Calculated properties

Task: estimate the r2SCAN ΔSCF on r2SCAN+rVV10 geometries result for a Si atom (in Cl2HSi; bonded to H and 2 Cl, and to O of the surface) of reacted SiHCl3 (split into Cl2HSi (on Cu and O) and Cl (on Cu)) on pristine Cu2O(111) (coverage 0.81 per nm²) (remark: not checked against measurements; another termination may be more stable; the surface is metastable, as it has a lower form; includes a rearrangement of the slab; other products may be lower).
Answer: initial-state effect on the silicon 2p3/2 binding-energy shift with respect to Si bound to H and 3 Cl in gas-phase SiHCl3 0.33 eV